Computed values

Calculations on C4 Ta1 Zr3 (Pm-3m) with WC yield an electronic DOS in a window of about ±0.2 eV centered on the Fermi energy of 0.215 states/eV per atom.
Calculations on As2 Cu1 Pd1 Sr2 (P-6m2) with BLYP yield an electronic DOS in a window of about ±0.2 eV centered on the Fermi energy of 0.347 states/eV per atom.
Calculations on YAgZnAl2 (I4mm) (on the lattice of YCuZnAl2) with LDA yield an electronic DOS in a window of about ±0.2 eV centered on the Fermi energy of 0.392 states/eV per atom.
Calculations on Fe1 Pd1 Pt1 Ta1 (I-4m2) (+2% biaxial strain in the (001) plane) with MS1 yield an electronic DOS in a window of about ±0.2 eV centered on the Fermi energy of 0.501 states/eV per atom, a mean carrier speed at the Fermi energy of 3.859 10⁵ m/s, a spin polarisation near the Fermi level of -32.07 %, a max. atomic spin moment ms of 2.245 μ_B, a strain energy Es of 11.12 meV/atom and an avg. in-plane stress (+ = tension) of 5.884 GPa.
With HSE06, we obtain for Ag1 In1 Sn8 (C222) an electronic DOS in a window of about ±0.2 eV centered on the Fermi energy of 0.431 states/eV per atom.
Calculations on Hf1 P4 Ti3 (Pm-3m) with LDA yield an electronic DOS in a window of about ±0.2 eV centered on the Fermi energy of 0.585 states/eV per atom.
Calculations on Au1 Zn1 Zr2 (I4/mmm) with HSE06 yield an electronic DOS in a window of about ±0.2 eV centered on the Fermi energy of 0.858 states/eV per atom and a mean carrier speed at the Fermi energy of 5.136 10⁵ m/s.
Calculations on C2 Hf4 S1 Si1 (P-6m2) with BEEF-vdW yield an electronic DOS in a window of about ±0.2 eV centered on the Fermi energy of 0.346 states/eV per atom.
Calculations on Mg2RuSn (P63/mmc) with HSE06 yield an electronic DOS in a window of about ±0.2 eV centered on the Fermi energy of 0.477 states/eV per atom.
With optB88-vdW, we obtain for Ag1 Hf4 N2 S1 (P-6m2) an electronic DOS in a window of about ±0.2 eV centered on the Fermi energy of 0.475 states/eV per atom.
With GGA-PBEsol, we obtain for V4CN3 (Cmm2) (on the lattice of Ta4CN3) an electronic DOS in a window of about ±0.2 eV centered on the Fermi energy of 0.779 states/eV per atom.
Calculations on Al6 Sc1 Ti1 (P4/mmm) with SCAN yield an electronic DOS in a window of about ±0.2 eV centered on the Fermi energy of 0.345 states/eV per atom.
With HSE06, we obtain for ZrNiAgAl (P-6m2) an electronic DOS in a window of about ±0.2 eV centered on the Fermi energy of 0.430 states/eV per atom.
Calculations on C2 Hf1 Si1 Ta2 (I4mm) (on the lattice of Ta2NbC2Si) with r2SCAN+SOC yield an electronic DOS in a window of about ±0.2 eV centered on the Fermi energy of 0.301 states/eV per atom.
Calculations on Cu1 Ni4 Rh3 (P4/mmm) with GGA-PBEsol yield an electronic DOS in a window of about ±0.2 eV centered on the Fermi energy of 1.637 states/eV per atom, a spin polarisation near the Fermi level of -4.09 %, a Voigt–Reuss–Hill shear modulus of 106.2 GPa, an E_Hill of 277.7 GPa, a C11 of 390.8 GPa and a C12 of 143.5 GPa.
With GGA-PBEsol, we obtain for Al1 O6 Sc1 Sr2 (Fm-3m) (on the lattice of Sr2TiAlO6) an electronic DOS in a window of about ±0.2 eV centered on the Fermi energy of 0.790 states/eV per atom.
Calculations on C1 Ge4 Si5 (I-4m2) (+3.6% shear strain between [110] and [001]) with vdW-DF3-opt2 yield an electronic DOS in a window of about ±0.2 eV centered on the Fermi energy of 0.052 states/eV per atom.
With BEEF-vdW, we obtain for Cu2 Ga1 P4 Sn1 (I-4) (on the lattice of Cu2SnSiP4) an electronic DOS in a window of about ±0.2 eV centered on the Fermi energy of 0.493 states/eV per atom.
Calculations on CuLi (Pm-3m) with MS2 yield an electronic DOS in a window of about ±0.2 eV centered on the Fermi energy of 0.301 states/eV per atom.
With LDA, we obtain for MgY2Ag (P4/mmm) an electronic DOS in a window of about ±0.2 eV centered on the Fermi energy of 0.935 states/eV per atom and a mean carrier speed at the Fermi energy of 2.680 10⁵ m/s.
Calculations on Ca1 Cu1 Ir1 La1 (P3m1) with r2SCAN+SOC yield an electronic DOS in a window of about ±0.2 eV centered on the Fermi energy of 0.567 states/eV per atom and a mean carrier speed at the Fermi energy of 4.174 10⁵ m/s.
Calculations on FeSi (Pm-3m) (+2% biaxial strain in the (110) plane, other dimensions held) with LDA (remark: doubtful: the average over energy may be far from the value at the Fermi level itself, and can even change the other way) yield an electronic DOS in a window of about ±0.2 eV centered on the Fermi energy of 0.378 states/eV per atom.
Calculations on C2 Hf1 W1 Zr1 (R3m) with HSE06 yield an electronic DOS in a window of about ±0.2 eV centered on the Fermi energy of 0.227 states/eV per atom.
Calculations on Au1 Ge1 P1 (R3m) with LDA yield an electronic DOS in a window of about ±0.2 eV centered on the Fermi energy of 0.336 states/eV per atom and a mean carrier speed at the Fermi energy of 9.934 10⁵ m/s.
With HSE06, we obtain for Au3 In1 Sb2 (I4/mmm) (+1.8% shear strain between [100] and [001]) an electronic DOS in a window of about ±0.2 eV centered on the Fermi energy of 0.313 states/eV per atom.
With optB88-vdW, we obtain for Ag1 Au2 In1 (Pmm2) an electronic DOS in a window of about ±0.2 eV centered on the Fermi energy of 0.334 states/eV per atom and a mean carrier speed at the Fermi energy of 9.910 10⁵ m/s.
With GGA-PBEsol, we obtain for HfCo3B (Pm-3m) an electronic DOS in a window of about ±0.2 eV centered on the Fermi energy of 0.299 states/eV per atom, a Voigt–Reuss–Hill shear modulus of 114.7 GPa, an E_Hill of 296.4 GPa, a C11 of 465.5 GPa, a C12 of 124.2 GPa and a C44 of 87.45 GPa.
With HSE12+SOC, we obtain for moncheite (platinum ditelluride) (-1% uniaxial strain along [11-20]) an electronic DOS in a window of about ±0.2 eV centered on the Fermi energy of 0.288 states/eV per atom, a mean carrier speed at the Fermi energy of 4.808 10⁵ m/s, a strain energy Es of 0.750 meV/atom and a uniaxial tensile stress (negative in compression) of -1.047 GPa.
With HSE06+D3(BJ), we obtain for Mo2 Se1 Te3 (Pm) (-3% uniaxial strain along [100]) an electronic DOS in a window of about ±0.2 eV centered on the Fermi energy of 0.147 states/eV per atom, a strain energy Es of 9.931 meV/atom and a uniaxial tensile stress (negative in compression) of -4.442 GPa.
Calculations on Al3 La1 Ni1 (I-4m2) with LAK yield an electronic DOS in a window of about ±0.2 eV centered on the Fermi energy of 0.532 states/eV per atom.
With GGA-PBEsol, we obtain for Mn3 Ti2 Y1 (P4/mmm) an electronic DOS in a window of about ±0.2 eV centered on the Fermi energy of 0.945 states/eV per atom, a spin polarisation near the Fermi level of -59.10 % and a max. atomic spin moment ms of 1.570 μ_B.
Calculations on Cu4 Mg1 Y1 (F-43m) with LDA yield an electronic DOS in a window of about ±0.2 eV centered on the Fermi energy of 0.454 states/eV per atom.